Simulation summary

formula & case & method & remark & result \\
\hline
bare W(110) slab & reaction Mo(NtBu)2(NMe2)2 → Mo(NtBu)(NMe2)2* + NtBu* (Mo(NtBu)2(NMe2)2 = bis(tert-butylimido)bis(dimethylamido)molybdenum) at a full inhibitor layer of pyridine (bound by pyridine → C5H4N* + ½ H2; 4.7 per nm²), simulation cell cross-section 1.48 nm² & optB88-vdW//r2SCAN+rVV10 & not checked against measurements; a surface atom is drawn up, over an unknown barrier; from a constrained structure, not a true saddle & ΔE‡ relative to the separated reactants 5.03 eV; activation barrier from the adsorbed state 5.99 eV; shift of the transition-state energy by the inhibitor, inhibited less uninhibited surface, each at its best site 9.52 eV \\
clean (100)-oriented TiN surface & reaction [C4H9S]* + Zr(NMe2)4 → NMe2* + [C4H9S]Zr(NMe2)3 (Zr(NMe2)4 = tetrakis(dimethylamido)zirconium) at a full inhibitor layer of butanethiol (bound by BuSH → C4H9S* + ½ H2; 5.6 per nm²), simulation cell cross-section 1.78 nm² & r2SCAN+rVV10 & not checked against measurements; from a constrained structure, not a true saddle; the reference layer relaxed to a lower form & ΔE‡ relative to the separated reactants 5.62 eV; activation barrier from the adsorbed state 6.18 eV \\
bare Mo(110) slab & reaction Mo(NMe2)4 → C8H23MoN4* + H* (by C-H scission; Mo(NMe2)4 = tetrakis(dimethylamido)molybdenum) at a full inhibitor layer of acetic acid (bound by AcOH → C2H3O* + O* + ½ H2; 3.9 per nm²), simulation cell cross-section 1.54 nm² & r2SCAN+rVV10 & not checked against measurements; an unconfirmed saddle & ΔE‡ relative to the separated reactants 0.07 eV; shift of the transition-state energy by the inhibitor, inhibited less uninhibited surface, each at its best site 4.01 eV \\
a-Si3N4 surface bearing 4.3 NH2 groups and 4.3 NH groups per nm² & reaction N-H* + Mo(NMe2)4 → N-Mo(NMe2)3* + HNMe2 (Mo(NMe2)4 = tetrakis(dimethylamido)molybdenum) at a full inhibitor layer of acetic acid (bound by AcOH + NH2* → C2H3O2* + NH3; 4.3 per nm²), less one molecule per cell,, simulation cell cross-section 1.16 nm² & rev-vdW-DF2//r2SCAN+rVV10 & not checked against measurements; its edge-sharing tetrahedra may be unusually reactive; one patch of a glass that a learned potential made; the slab has a lower form & ΔE‡ relative to the separated reactants 1.08 eV; activation barrier from the adsorbed state 1.76 eV; shift of the transition-state energy by the inhibitor, inhibited less uninhibited surface, each at its best site 1.05 eV; reaction energy including product desorption, relative to the separated reactants 0.02 eV \\
organosilicate glass (SiCOH) with two methyl groups to three Si (modelled as Si27C18O45H54) & reaction Si-O + H2 → Si-H + H-O of one molecule with one Si-O bond, at one 1.63 Å bond picked for a low transition state, with the attacked Si bonded to 3 O and 1 C, and the leaving O to 2 Si at an angle of 134° to the bond & r2SCAN on r2SCAN+rVV10 geometries & barely checked against measurements; the glass is a bond-switching model; probably about 0.2 eV too low, to judge by coupled cluster on molecules & transition-state energy relative to the gas-phase molecule and pristine glass 2.50 eV; reaction barrier measured from the molecule's most stable state beside the bond 2.37 eV \\
a-InGaZnO4 & reaction Zn-O + H2O → Zn-OH + H-O of one molecule with one Zn-O bond, a single bond of length 2.05 Å selected for low TS energy, target Zn bound to 4 O, departing O bound to 2 Ga plus 2 Zn at 99°, 113° and 126° from the bond & r2SCAN on r2SCAN+rVV10 geometries & barely checked against measurements; a learned potential made the glass; other bonds change too; probably about 0.2 eV too low, to judge by coupled cluster on molecules; the search is unsure in glasses with a metal & transition-state energy relative to the gas-phase molecule and pristine glass 0.25 eV; reaction barrier measured from the molecule's most stable state beside the bond 1.18 eV \\
amorphous SiOCN network in which 11% of the atoms are hydrogen (simulation cell Si40O40N18C10H14) & reaction Si-O + H2 → Si-H + H-O of one molecule with one Si-O bond, Si–O scission at a site chosen as representative, 1.63 Å bond, target Si bound to 2 O, 1 N and 1 C, leaving-group O shared by 2 Si with a bridging angle of 126° & r2SCAN+rVV10 & barely checked against measurements; the glass is a bond-switching model; probably about 0.2 eV too low, to judge by coupled cluster on molecules; the attacked bond doesn't fully break & transition-state energy relative to the gas-phase molecule and pristine glass 2.77 eV; reaction barrier measured from the molecule's most stable state beside the bond 2.89 eV \\
hydrogenated amorphous silicon carbide (SiC:H) with 42% H (modelled as Si40C44H60) & reaction Si-C + NH3 → Si-NH2 + H-C of one molecule with one Si-C bond, mean over 3 typical bonds & r2SCAN on r2SCAN+rVV10 geometries & barely checked against measurements; the glass is a bond-switching model; probably about 0.2 eV too low, to judge by coupled cluster on molecules & transition-state energy relative to the gas-phase molecule and pristine glass 3.93 eV; reaction barrier measured from the molecule's most stable state beside the bond 3.18 eV \\
a-Al2O3 (7.2 OH/nm²) & reaction O-[C3H9Si]* + AlMe3 → O-AlMe2* + [C3H9Si]Me (AlMe3 = trimethylaluminium) at a full inhibitor layer of (dimethylamino)trimethylsilane (bound by SiMe3(NMe2) + H* → SiC3H9* + C2H7N; 2.7 per nm²), simulation cell cross-section 1.11 nm² & HSE06-D3(BJ)//r2SCAN+rVV10 & not checked against measurements; one patch of a glass that a learned potential made; the slab has a lower form & ΔE‡ relative to the separated reactants 0.54 eV; activation barrier from the adsorbed state 1.40 eV; reaction energy with the products still adsorbed, referenced to the separated reactants -0.61 eV; reaction energy including product desorption, relative to the separated reactants 0.07 eV \\
a-SiO2 (4.1 OH/nm²) & reaction O-H* + RuCp2 → O-Ru(C5H5)* + CpH (RuCp2 = bis(cyclopentadienyl)ruthenium) at a full inhibitor layer of (dimethylamino)trimethylsilane (bound by SiMe3(NMe2) + H* → SiC3H9* + C2H7N; 2.8 per nm²), less one molecule per cell,, simulation cell cross-section 1.45 nm² & optB88-vdW//r2SCAN+rVV10 & not checked against measurements; one patch of a glass that a learned potential made; the slab has a lower form & ΔE‡ relative to the separated reactants 1.26 eV; activation barrier from the adsorbed state 2.16 eV; shift of the transition-state energy by the inhibitor, inhibited less uninhibited surface, each at its best site 1.01 eV; reaction energy with the products still adsorbed, referenced to the separated reactants 0.23 eV; reaction energy including product desorption, relative to the separated reactants 1.83 eV \\
bare C54-TiSi2(001) & reaction MoO2Cl2 → MoO2Cl* + Cl* at a full inhibitor layer of butanal (bound by butanal → C4H7O* + H*; 3.8 per nm²), less one molecule per cell,, 1.57 nm² cell & optB88-vdW//r2SCAN+rVV10 & not checked against measurements; an unconfirmed saddle; the inhibitors move aside, over an unknown barrier; the slab has a lower form & ΔE‡ relative to the separated reactants -2.30 eV; activation barrier from the adsorbed state 0.84 eV \\
a-HfO2 (6.7 OH/nm²) & reaction [C2H5O]* + Hf(OtBu)4 → OtBu* + [C2H5O]Hf(OtBu)3 (Hf(OtBu)4 = tetrakis(tert-butoxo)hafnium) at a full inhibitor layer of ethanol (bound by EtOH + OH* → C2H5O* + H2O; 5.9 per nm²), simulation cell cross-section 1.19 nm² & HSE06-D3(BJ)//r2SCAN+rVV10 & not checked against measurements; from a constrained structure, not a true saddle; one patch of a glass that a learned potential made; the constraint may raise the top & ΔE‡ relative to the separated reactants 2.07 eV \\
amorphous MgSiO3 & reaction Si-O + HF → Si-F + H-O of one molecule with one Si-O bond, at one 1.61 Å bond picked as typical, with the attacked Si bonded to 4 O, and the leaving O to 2 Si and 1 Mg at angles of 126° and 130° to the bond & rev-vdW-DF2 on r2SCAN+rVV10 geometries & barely checked against measurements; a learned potential made the glass; other bonds change too; probably about 0.2 eV too low, to judge by coupled cluster on molecules; the search is unsure in glasses with a metal; the attacked bond doesn't fully break; a higher saddle may lie on the way & transition-state energy relative to the gas-phase molecule and pristine glass 1.34 eV \\
bare Ru(0001) slab & reaction Ru(EtCp)(NC4H4) → C11H12NRu* + H* (by C-H scission; Ru(EtCp)(NC4H4) = (ethylcyclopentadienyl)(pyrrolyl)ruthenium) at a full inhibitor layer of butanethiol (bound by BuSH → C4H9S* + ½ H2; 5.7 per nm²), less one molecule per cell,, simulation cell cross-section 1.57 nm² & optB88-vdW//r2SCAN+rVV10 & not checked against measurements; an unconfirmed saddle & ΔE‡ relative to the separated reactants 0.62 eV; activation barrier from the adsorbed state 1.49 eV; shift of the transition-state energy by the inhibitor, inhibited less uninhibited surface, each at its best site 3.55 eV \\
a-Ta2O5 (4.7 OH/nm²) & reaction O-H* + Mo(C6H6)2 → O-Mo(C6H6)(C6H6·H)*, simulation cell cross-section 1.27 nm² & rev-vdW-DF2//r2SCAN+rVV10 & r2SCAN+rVV10 missed its lab check on barriers; a lower path may exist; a structure isn't fully relaxed; one patch of a glass that a learned potential made; the slab has a lower form & ΔE‡ relative to the separated reactants 0.12 eV \\
a-TiO2 (4.1 OH/nm²) & reaction TiCl4 → TiCl3* + Cl*, simulation cell cross-section 1.46 nm² & r2SCAN+rVV10 & this method missed its lab check on barriers; one patch of a glass that a learned potential made & ΔE‡ relative to the separated reactants -1.08 eV \\